Formula	System	Functional	Remark	Result
H3PO4-assisted hydrolysis of the Si–N bond in the SiCN cluster model Si(OH)3-NHSi(CH3)3 in aqueous solution	associative pathway, 3 additional explicit waters, etchant concentration 1 mol/L	LC-ωPBE-D3(BJ)/SMD//B3LYP-D4	this method missed its lab check; ωB97M-V's Si-N barriers are far below those from measured etch rates	free energy of activation ΔG_act (25 °C, max. rise from reactants or any prior minimum) 41.9 kJ/mol; log10(k_Eyring/s⁻¹) per bond at 25 °C with 1 mol/L etchant 5.5
aqueous oxidation of the Si-As bond of Si(OH)3-AsH2 (a cluster model of arsenic-doped silicon) by peracetic acid	3 further explicit waters, etchant at 1 mol/L, a second alternative to the lowest path found, multistep oxidation	ωB97M-V/C-PCM//B3LYP-D4	this method missed its lab check	free energy of activation ΔG_act (25 °C, max. rise from reactants or any prior minimum) 103.2 kJ/mol
the aqueous cleavage of the Sn-O bond of Sn(OH)-OSnOH (a cluster model of SnO) by OH⁻	3 further explicit waters, etchant at 1 mol/L, hydrolysis	ωB97M-V/SMD//B3LYP-D4	this method missed its lab check; rough, as its top isn't a saddle; the metal has fewer neighbors than in many solids, so may react far more easily than its film; the metal may hold too few waters; ωB97M-V's barriers on metals are below measured ones; forms with a further bridge, which can be much lower, were left out	free energy of activation ΔG_act (25 °C, max. rise from reactants or any prior minimum) 30.7 kJ/mol; log10(k_Eyring/s⁻¹) per bond at 25 °C with 1 mol/L etchant 7.4
SiF3-Si(GeH3)3/OH⁻ etch reaction (SiGe cluster model, Si-Si bond breaking, aqueous)	associative pathway, 3 additional explicit waters, etchant concentration 1 mol/L	PBE0-D3(BJ)/SMD//B3LYP-D4	this method missed its lab check	free energy of activation ΔG_act (25 °C, max. rise from reactants or any prior minimum) 57.2 kJ/mol; log10(k_Eyring/s⁻¹) per bond at 25 °C with 1 mol/L etchant 2.8
aqueous H2O2/HF oxidation of the edge SiH2-Si bond on an H-terminated Si10 cage representing Si(100)	3 extra explicit H2O, preassociated etchant at 1 mol/L, concerted oxidation	ωB97M-V/C-PCM//B3LYP-D4	this method missed its lab check	free energy of activation ΔG_act (25 °C, max. rise from reactants or any prior minimum) 136.9 kJ/mol; log10 of the per-bond transition state theory rate in s⁻¹ at 25 °C with 1 M preformed etchant complex -11.2
Si-Si scission by OH⁻(aq) (Si model cluster: Si(SiH3)3-SiH3)	associative pathway, 3 additional explicit waters, etchant concentration 1 mol/L	ωB97M-V/C-PCM//B3LYP-D4	this method missed its lab check	free energy of activation ΔG_act (25 °C, max. rise from reactants or any prior minimum) 51.6 kJ/mol; log10(k_Eyring/s⁻¹) per bond at 25 °C with 1 mol/L etchant 3.8
aqueous oxidation of the Si-B bond of Si(OH)3-BH3⁻ (a cluster model of boron-doped silicon) by HO2⁻	concerted oxidation with 3 additional explicit waters, etchant concentration 1 mol L⁻¹	LC-ωPBE-D3(BJ)/SMD//B3LYP-D4	this method missed its lab check; continuum solvation is poor at so high a charge	free energy of activation ΔG_act (25 °C, max. rise from reactants or any prior minimum) 107.8 kJ/mol; log10(k_Eyring/s⁻¹) per bond at 25 °C with 1 mol/L etchant -6.1
Ge–H oxidation in Ge(SiH3)(OH)2–H (SiGe cluster model) by H2O2(aq)	with 3 extra water molecules treated explicitly, 1 mol L⁻¹ etchant, oxidation via a multistep mechanism	LC-ωPBE-D3(BJ)/SMD//B3LYP-D4	this method missed its lab check; ωB97M-V's barriers for Ge and SiGe are far above those from measured etch rates	free energy of activation ΔG_act (25 °C, max. rise from reactants or any prior minimum) 170.2 kJ/mol; log10(k_Eyring/s⁻¹) per bond at 25 °C with 1 mol/L etchant -17.0